Computed values

DD-PBE0 predicts that interstitial H in amorphous In2O3 (in cells of 150 atoms) (remark: a learned potential made the glass; leaves out levels buried in the valence band) has a standard deviation among sites of the filled Kohn-Sham level of hydrogen, charge state -1 of 0.19 eV.